* rutile SnO₂, Zn replacing Sn adjacent to Sb replacing Sn, charge 0, spin 1/2, about Cs symmetry, nucleus: Sn with 6 O at 2.01 to 2.08 Å, 4.69 Å from the atom with the most spin: HSE06 (remark: the isotropic part lacks core polarization) smallest-magnitude ¹¹⁹Sn A-tensor principal component 15.3 MHz, ¹¹⁹Sn hyperfine A-tensor eigenvalue with the second-largest absolute value 15.4 MHz, largest-magnitude principal value of the ¹¹⁹Sn hyperfine tensor 16.4 MHz